{"formula": "Co(CH3NC(CH3)NCH2)/Co(0001)", "xc": "rev-vdW-DF2", "shortest cobalt-cobalt bond from adsorbate to surface [angstrom]": 2.22, "shortest adsorbate-to-substrate C–Co bond distance [angstrom]": 2.12, "shortest adsorbate-to-substrate N–Co bond distance [angstrom]": 1.88, "r_max(C–N), adsorbate-internal bonds [angstrom]": 1.46, "carbon–carbon bond length in the adsorbate [angstrom]": 1.51, "Co–N bond length in the adsorbate [angstrom]": 1.90}